Cl-decorated O vacancy near the interface of amorphous HfO2 on amorphous InGaZn4O7, 0.2 Å into the amorphous HfO2 from interface 1 / HISS (remark: one site in one model; shallow levels aren't counted) / stable charge across the gap of amorphous InGaZn4O7: 1 e
cubic Co (#225), substitutional Li (Li_{Co}) / RPBE (remark: this method missed its lab check) / change in formation energy at a hydrostatic volume change of -1.5%: 10 meV / change in formation energy at a hydrostatic volume change of +1.5%: -16 meV / change in formation energy at -2% biaxial strain in the (111) plane: 4 meV / change in formation energy at +2% biaxial strain in the (111) plane: -44 meV / change in formation energy at -1% strain under uniaxial stress along [100]: 0 meV / change in formation energy at +1% strain under uniaxial stress along [100]: -5 meV
a-InGaZnO4 (low density, 5.24 g/cc), O atom (neighbours Ga at 1.91 Å (which has 4 O), Zn at 1.92 Å (4 O), Ga at 1.94 Å (4 O), Zn at 2.43 Å (4 O); 2.71 Å from the defect) at an O vacancy (charge +2; the missing O was bonded to 2 In and 2 Zn; nearest metals In at 2.0 Å, Zn at 2.2 Å, Zn at 2.3 Å, Ga at 3.4 Å and Ga at 3.8 Å) / LAK on r2SCAN geometries (remark: such values missed their lab check; a learned potential made the glass; includes a lasting rearrangement of the glass) / quadrupole coupling C_Q of ¹⁷O: 3.69 MHz / field-gradient asymmetry η: 0.11
nitrogen substituting for oxygen in amorphous indium gallium zinc oxide (In:Ga:Zn = 1:1:4), at an O site originally bonded to Ga at 1.83 Å, Zn at 1.98 Å, In at 2.05 Å, Fermi level at the conduction band minimum, against ½N2 and ½O2 / r2SCAN meta-GGA (remark: a learned potential made the glass; not checked against measurements, and a related check on crystals missed; one site in one model) / formation energy (charge +1): 5.23 eV / formation energy (charge -1): 4.55 eV
amorphous In-Ga-Zn-O (In:Ga:Zn = 2:2:1), O atom (bonded to 3 In and 1 Ga; 3.23 Å from the defect) at interstitial H (charge -1; as a hydroxyl; nearest metals In at 2.6 Å, In at 2.8 Å, In at 2.9 Å, Ga at 3.0 Å and In at 3.1 Å) / HSE06 on r2SCAN geometries (remark: such values missed their lab check; a learned potential made the glass; the structure isn't a minimum in HSE06; metals trap two of the electrons, and in HSE06 such forms are almost never as stable as charge +1; includes a lasting rearrangement of the glass) / quadrupole coupling C_Q of ¹⁷O: 3.41 MHz
gas-phase reaction AsH2(NHtBu) → AsH2(NH2) + Me2C=CH2 / transition-state theory on CCSD(T)//PBE0-D3(BJ) (remark: not checked against measurements) / log10 of the high-pressure rate constant in s⁻¹ (200 °C): -17.7 / log10 of the high-pressure rate constant in s⁻¹ (300 °C): -12.2 / log10 of the high-pressure rate constant in s⁻¹ (400 °C): -8.4
adsorbate-free CoSi2(111) cut to expose an intact Si-Co-Si sandwich layer, O atom (in CO; bonded to C) of reacted Co(CO)3(NO) (split into C2CoNO3 (on Co and Si) and CO (on Co)), coverage 0.91 per nm² / r2SCAN ΔSCF on r2SCAN+rVV10 geometries (remark: not checked against measurements; other products may be lower) / core-level O 1s binding-energy shift (relative to O bonded to C in gaseous Co(CO)3(NO), after adding the adsorbate-free surface's work function): -2.83 eV / initial-state part of the O 1s shift (relative to O bonded to C in gaseous Co(CO)3(NO), after adding the adsorbate-free surface's work function): -0.07 eV / final-state (screening) part of the O 1s shift (relative to O bonded to C in gaseous Co(CO)3(NO), after adding the adsorbate-free surface's work function): -2.76 eV
wurtzite GaN with Lu on 8.33% of the cation sites, (0001) film at +1% biaxial strain, one quasi-random Ga44Lu4N48 cell / DFT-LDA (remark: not checked against measurements) / lattice constant a: 3.227 Å / lattice constant c: 5.135 Å
a-HfO2 (6.7 OH/nm²), reaction O-H* + HfCp(NMe2)3 → O-Hf(C5H5)(NMe2)2* + HNMe2 (HfCp(NMe2)3 = (cyclopentadienyl)tris(dimethylamido)hafnium) at a full inhibitor layer of hexanethiol (bound by HexSH + OH* → C6H13S* + H2O; 4.2 per nm²), less one molecule per cell,, 1.19 nm² cell / optB88-vdW//r2SCAN+rVV10 (remark: not checked against measurements; a surface atom is drawn up, over an unknown barrier; an unconfirmed saddle; one patch of a glass that a learned potential made) / transition-state energy (relative to the separated reactants): 0.51 eV / activation barrier (from the adsorbed state): 1.77 eV / shift of the transition-state energy by the inhibitor (inhibited less uninhibited surface, each at its best site): 2.24 eV
Ru(0001) (clean surface), reaction [C2H3O2]* + MoCl5 → Cl* + [C2H3O2]MoCl4* at a full inhibitor layer of acetic acid (bound by AcOH → C2H3O2* + ½ H2; 7.6 per nm²), less one molecule per cell,, 1.57 nm² cell, gas at 10 Pa / transition-state theory on rev-vdW-DF2//r2SCAN+rVV10 (remark: not checked against measurements; from a constrained structure, not a true saddle; the top may be a constrained point on the way into the layer; with estimated vibrations) / log10 of the reverse rate constant in s⁻¹ (400 °C): 2.5
La-doped m-ZrO2 (P21/c, 6.25% cation substitution, charge-compensating vacancies at 1.56% of O sites, dopants sequentially filling neighboring cation planes normal to the polar-phase b axis), stress-free, Zr30La2O63 cell / r2SCAN+rVV10 / mean Bader charge of La: 2.14 e / mean Bader charge of Zr: 2.68 e / mean Bader charge of O: -1.34 e
Sc-doped polar orthorhombic Hf0.5Zr0.5O2 (Pca2₁) with Sc on 6.25% of cation sites and charge-compensating vacancies on 1.56% of O sites, stress-free, one quasi-random Hf15Zr15Sc2O63 cell, uniform polarization reversal with the polar and spacer layers swapping roles / HSE06 on r2SCAN+rVV10 geometries (remark: not checked against measurements; may be too low, as this method's own top may lie elsewhere; another path to the same state is lower) / switching barrier: 59.3 meV per formula unit
gas-phase reaction Zr(NMe2)3 → Zr(NMe2)2 + NMe2 / PBE0-D3(BJ) (remark: not checked against measurements; a ground state's spin is unsure) / bond dissociation enthalpy at 298 K: 370.0 kJ/mol / reaction entropy at 298 K and 1 bar: 175 J/(mol K)
AlN(0001), with three F for every four top Al atoms, surface Al atom (bonded to F and 3 N; 1.7 Å below the adsorbate-free surface's top heavy atom; one of 4 alike) beside reacted SiCl4 (split into Cl3Si (on F) and Cl (on Al)), coverage 1.00 per nm² / HSE06 ΔSCF on r2SCAN+rVV10 geometries (remark: its lab check passed, but had no case like this; the slab has an unscreened polarization field; the slab's own field lowers the top's lines by roughly 0.55 eV against the substrate's; its calibration, in a metal, may not carry over; other products may be lower) / core-level Al 2p3/2 binding energy (from the vacuum level of the adsorbate-free surface, calibrated to one measured line): 79.73 eV
cubic GaAs, F-for-As substitution (F_{As}), charge +2, F relaxed off the site, no free-carrier scattering, 1e20 defects/cm³ / HSE06 (partly with r2SCAN force constants) + T-matrix and Boltzmann transport (remark: the same calculation in r2SCAN missed its lab check on dopants that give free carriers; the defect's scattering is probably a little low) / mean phonon-defect scattering rate (0.5 THz): 0.17 ns⁻¹ / mean phonon-defect scattering rate (1 THz): 3.5 ns⁻¹ / mean phonon-defect scattering rate (1.5 THz): 29 ns⁻¹ / mean phonon-defect scattering rate (2 THz): 85 ns⁻¹ / mean phonon-defect scattering rate (3 THz): 86 ns⁻¹ / mean phonon-defect scattering rate (4 THz): 100 ns⁻¹
SiO2 glass with six Si atoms per OH group (represented by Si36O75H6), reaction Si-O + HCl → Si-Cl + H-O of one molecule with one Si-O bond, at one 1.59 Å bond picked as typical, with the attacked Si bonded to 4 O, and the leaving O to 2 Si at an angle of 172° to the bond, at the transition state / r2SCAN+rVV10 (remark: the glass is a bond-switching model; the attacked bond doesn't fully break) / Bader charge of the attacked Si: 3.22 e / Bader charge of the leaving O: -1.52 e / Bader charge of the molecule's Cl: -0.73 e / Bader charge of the transferred H: 0.68 e
reaction EtCpH* → (EtCp)* + H* on Al/Ni-terminated NiAl(110), EtCpH: 1-ethylcyclopentadiene / rev-vdW-DF2 (remark: not checked against measurements) / reaction energy (each species adsorbed separately): -0.20 eV
zinc-blende AlAs (F-43m), interstitial Mg, charge +2 / DFT (PBEsol) / on-site force constant of Mg (in any direction): 7.6 eV/Å²
gas-phase reaction Si(tBu)Cl3 → SiCl3 + tBu / ωB97M-V//PBE0-D3(BJ) / bond dissociation enthalpy at 298 K: 365.0 kJ/mol / Gibbs energy of reaction at 298 K and 1 bar: 302 kJ/mol / Gibbs energy of reaction at 500 K and 1 bar: 259 kJ/mol / Gibbs energy of reaction at 700 K and 1 bar: 217 kJ/mol
gas-phase dissociation AlMe(NMe3) → AlMe + NMe3 / PBE0-D3(BJ)//ωB97X-D3(BJ) (remark: not checked against measurements) / bond dissociation energy at 0 K: 0.58 eV
inverse spinel Zn2SnO4 (#91), Hf-for-Zn substitution (Hf_{Zn}), on the 4a site with 6 O neighbours at a mean 2.13 Å / HSE06 hybrid DFT / distance from the Hf atom to its nearest neighbour, O (charge +2): 2.02 Å / displacement of the Hf atom from the lattice site (charge +2): 0.05 Å
aqueous cleavage of the Si-O bond of Si-OH at a corner of the cage Si4O6, whose other corners bear H (a cluster model of SiO2) by H3PO4, 3 further explicit waters, etchant at 1 mol/L, associative path / PBE0-D3(BJ)/SMD//B3LYP-D4 (remark: this method missed its lab check; in ωB97M-V/SMD it lies below a neighboring minimum, so is no barrier from that side) / Gibbs energy of the first transition state relative to the separated reactants (Si-O forms, 25 °C): 35.9 kJ/mol
interstitial H in a non-crystalline In-Ga-Zn mixed oxide (In:Ga:Zn = 5:1:6 by moles of metal), 162-atom sample no. 7 / r2SCAN meta-GGA (remark: a learned potential made the glass; not checked against measurements; the RPA puts such levels lower in energy) / transition level below conduction band (+1/-1, between each charge's most stable site, counting only the hydride at -1): -1.20 eV
interstitial H in a non-crystalline In-Ga-Zn mixed oxide (In:Ga:Zn = 3:1:2 by moles of metal), 168-atom sample no. 3, Fermi level at the conduction band minimum, against ½H2 / HSE06 (relaxed in HSE06) (remark: a learned potential made the glass; not checked against measurements) / formation energy at the most stable site (charge +1): -1.24 eV / formation energy at the most stable site (charge -1, counting only the hydride at -1): 0.73 eV / formation energy at the most stable site (charge -1, as a hydroxyl beside two trapped electrons): 0.10 eV